## Ca2PtGaO6 [R-3]
DFT-PBEsol results
E_f: -1.91 eV per atom

## BaMn2Pb2 [Fmmm]
MACE-MPA-0 (machine-learned potential) results
maximum phonon frequency at Γ (simulation cell): 157.9 cm-1

## AgZnVSO3 [P1]
DFT-r2SCAN results
average volume per atom: 16.9 Å³/atom

## HfNbSn2S4Se4 [P-1]
r2SCAN+D3(BJ) results
E_f: -0.89 eV per atom

## Hf4N4At3Br [Fmm2]
HSE06+D3(BJ) results
calculated band-gap energy: 2.09 eV

## ordered Na0.5Li0.5HgI3 [Cm]
DFT (LDA) results
remark: doubtful: it includes the strain energy of another functional's geometry
E_f: -0.95 eV per atom

## TaAgGa [P4/nmm]
PET-MAD-S 1.6 (machine-learned potential) results
second-order elastic constant C44: 37.90 GPa
Poisson's ratio from the Hill-averaged bulk and shear moduli: 0.375
longitudinal wave speed c_L in a polycrystal: 3.766 km/s
isotropic aggregate V_S: 1.684 km/s
Θ_D (elastic): 219.7 K

## Hf2ZrAl6 [P6/mmm]
revTPSS results
average volume per atom: 17.4 Å³/atom